## tetragonal MgZnSe2 (P-4m2, no. 115), point defect Pd_Zn, ordered phase of the alloy
HSE06 results
distance from the Pd atom to its nearest neighbour, Se (charge +1): 2.47 Å
displacement of the Pd atom from the lattice site (charge +1): 0.01 Å
distance from the Pd atom to its nearest neighbour, Se (charge 0): 2.49 Å
displacement of the Pd atom from the lattice site (charge 0): 0.25 Å
distance from the Pd atom to its nearest neighbour, Se (charge -1): 2.47 Å
displacement of the Pd atom from the lattice site (charge -1): 0.49 Å